Task: estimate the r2SCAN result for PbCd3Te4 in R3m, no. 160.
Answer: effective mass of electrons 0.19 m0